Computed values

sX-LDA run on AgTl3Te2 (P21/c), (100) surface, 9.9 Å film finished: electron affinity (EA) = 3.8 eV
r2SCAN run on zircon-type PrCrO4, (100) facet, 3.6 Å film finished: electron affinity (EA) = 4.5 eV
PBEsol run on CsZnInCl6 (P312), (11-20) surface, 12.9 Å film finished: electron affinity (EA) = 3.8 eV
HSE03 run on Ag6TeO6 (R-3), (11-20) facet, 5.1 Å film finished: electron affinity (EA) = 4.6 eV